{"compound": "CdMg3SSeTe2", "space_group": "Cm, #8", "method": "hybrid DFT (HSE06)", "energy of formation [eV/atom]": -1.09}